rev-vdW-DF2//r2SCAN+rVV10 run on clean Ru(0001), reaction RuO4 → RuO3* + O* at a full inhibitor layer of aniline (bound by aniline → C6H6N* + ½ H2; 1.9 per nm²), less one molecule per cell,, 1.57 nm² supercell (remark: not checked against measurements; an unconfirmed saddle) finished: ΔE_TS (vs. separated reactants) = -4.64 eV, shift of the transition-state energy by the inhibitor, inhibited less uninhibited surface, each at its best site = -0.10 eV
optB88-vdW//r2SCAN+rVV10 run on bare W(110), reaction AlMe3 → AlMe2* + Me* (AlMe3 = trimethylaluminium) at a full inhibitor layer of butanethiol (bound by BuSH → C4H9* + S* + ½ H2; 2.7 per nm²), less one molecule per cell,, 1.48 nm² cell (remark: not checked against measurements; from a constrained structure, not a true saddle) finished: ΔE_TS (vs. separated reactants) = -1.56 eV
HSE06-D3(BJ)//r2SCAN+rVV10 run on amorphous SiO2 with 4.1 OH/nm², reaction [C5H13O2Si]* + Ru(PhEt)(Et-chd) → [C5H13O2Si]Ru(PhEt)* + Et-chd (Ru(PhEt)(Et-chd) = (1-ethyl-1,4-cyclohexadiene)(ethylbenzene)ruthenium) at a full inhibitor layer of trimethoxy(propyl)silane (bound by Si(nPr)(OMe)3 + H* → SiC5H13O2* + CH4O; 2.8 per nm²), less one molecule per cell,, 1.45 nm² supercell (remark: not checked against measurements; from a constrained structure, not a true saddle; one patch of a glass that a learned potential made; the constraint may raise the top; the products lie above the transition state; the slab has a lower form) finished: ΔE_TS (vs. separated reactants) = 2.05 eV
ωB97M-V//r2SCAN+rVV10 run on amorphous Al2O3 with 7.2 OH/nm², reaction [C2H5O]* + Mo(CO)6 → [C2H5O]Mo(CO)5* + CO at a full inhibitor layer of ethanol (bound by EtOH + OH* → C2H5O* + H2O; 5.4 per nm²), less one molecule per cell,, 1.11 nm² supercell (remark: not checked against measurements; one patch of a glass that a learned potential made; the slab has a lower form) finished: ΔE_TS (vs. separated reactants) = 0.87 eV, E_a from the adsorbed state = 1.68 eV, reaction energy from the separated reactants to the adsorbed products = 0.31 eV, reaction energy from the separated reactants to the separated products = 0.32 eV
HSE06-D3(BJ)//r2SCAN+rVV10 run on Cu2O(100) with 5.6 bridging OH per 100 Å² (model for the native oxide on copper), reaction O-[C4H12NSi]* + Hf(NMe2)4 → O-Hf(NMe2)3* + [C4H12NSi]NMe2 (Hf(NMe2)4 = tetrakis(dimethylamido)hafnium) at a full inhibitor layer of bis(dimethylamino)dimethylsilane (bound by SiMe2(NMe2)2 + H* → SiC4H12N* + C2H7N; 1.4 per nm²), less one molecule per cell,, 1.43 nm² supercell (remark: not checked against measurements) finished: ΔE_TS (vs. separated reactants) = 0.32 eV, E_a from the adsorbed state = 1.96 eV, reaction energy from the separated reactants to the adsorbed products = 0.02 eV, reaction energy from the separated reactants to the separated products = -0.57 eV
rev-vdW-DF2//r2SCAN+rVV10 run on clean TiN(100), reaction Mo(cht)(CO)3 → C10H7MoO3* + H* (by C-H scission, on the surface's metal atoms; Mo(cht)(CO)3 = tricarbonyl(cycloheptatriene)molybdenum) at a full inhibitor layer of butanethiol (bound by BuSH → C4H9S* + ½ H2; 5.6 per nm²), less one molecule per cell,, 1.78 nm² supercell (remark: not checked against measurements; from a constrained structure, not a true saddle; the inhibitors move aside, over an unknown barrier; the reference layer relaxed to a lower form) finished: ΔE_TS (vs. separated reactants) = 3.04 eV, E_a from the adsorbed state = 3.54 eV, shift of the transition-state energy by the inhibitor, inhibited less uninhibited surface, each at its best site = 3.21 eV
r2SCAN+rVV10 run on amorphous HfO2 with 6.7 OH/nm², reaction O-H* + Hf(MeCp)2Me(OMe) → O-Hf(MeCp)2Me* + MeOH (Hf(MeCp)2Me(OMe) = methoxo(methyl)bis(methylcyclopentadienyl)hafnium) at a full inhibitor layer of bis(dimethylamino)dimethylsilane (bound by SiMe2(NMe2)2 + H* → SiC4H12N* + C2H7N; 1.7 per nm²), less one molecule per cell,, 1.19 nm² supercell (remark: not checked against measurements; one patch of a glass that a learned potential made) finished: ΔE_TS (vs. separated reactants) = -0.36 eV, E_a from the adsorbed state = 1.04 eV, shift of the transition-state energy by the inhibitor, inhibited less uninhibited surface, each at its best site = 0.35 eV, reaction energy from the separated reactants to the separated products = -0.20 eV
rev-vdW-DF2//r2SCAN+rVV10 run on amorphous Si3N4 with 4.3 NH2 and 4.3 NH per 100 Å² of surface, reaction N-H* + Ru(EtCp)(dmpd) → N-Ru(dmpd)* + EtCpH (Ru(EtCp)(dmpd) = (2,4-dimethylpentadienyl)(ethylcyclopentadienyl)ruthenium) at a full inhibitor layer of acetic acid (bound by AcOH + NH2* → C2H3O2* + NH3; 4.3 per nm²), less one molecule per cell,, 1.16 nm² supercell (remark: not checked against measurements; a spectator ligand has slipped on or left its metal; its edge-sharing tetrahedra may be unusually reactive; one patch of a glass that a learned potential made; the slab has a lower form) finished: ΔE_TS (vs. separated reactants) = 2.17 eV, E_a from the adsorbed state = 3.08 eV, shift of the transition-state energy by the inhibitor, inhibited less uninhibited surface, each at its best site = 1.00 eV, reaction energy from the separated reactants to the adsorbed products = 1.70 eV
HSE06-D3(BJ)//r2SCAN+rVV10 run on amorphous Ta2O5 with 4.7 OH/nm², reaction O-[C5H13O2Si]* + HfCl4 → O-HfCl3* + [C5H13O2Si]Cl at a full inhibitor layer of trimethoxy(propyl)silane (bound by Si(nPr)(OMe)3 + H* → SiC5H13O2* + CH4O; 1.6 per nm²), less one molecule per cell,, 1.27 nm² supercell (remark: not checked against measurements; one patch of a glass that a learned potential made; the slab has a lower form) finished: ΔE_TS (vs. separated reactants) = 0.55 eV, E_a from the adsorbed state = 2.49 eV, reaction energy from the separated reactants to the adsorbed products = -1.06 eV, reaction energy from the separated reactants to the separated products = 0.07 eV
optB88-vdW//r2SCAN+rVV10 run on bare Mo(110), reaction MoOCl4 → MoOCl4* (between the inhibitors) at a full inhibitor layer of butanethiol (bound by BuSH → C4H9S* + ½ H2; 5.9 per nm²), 1.54 nm² cell (remark: not checked against measurements; the inhibitors move aside, over an unknown barrier; the top may be a constrained point on the way into the layer) finished: ΔE_TS (vs. separated reactants) = 0.54 eV
optB88-vdW//r2SCAN+rVV10 run on clean Cu(111), reaction [C6H6N]* + Ru(EtCp)2 → EtCp* + [C6H6N]Ru(EtCp) (Ru(EtCp)2 = bis(ethylcyclopentadienyl)ruthenium) at a full inhibitor layer of aniline (bound by aniline → C6H6N* + ½ H2; 5.4 per nm²), 1.48 nm² supercell (remark: not checked against measurements; a surface atom is drawn up, over an unknown barrier; from a constrained structure, not a true saddle) finished: ΔE_TS (vs. separated reactants) = 2.23 eV, E_a from the adsorbed state = 2.85 eV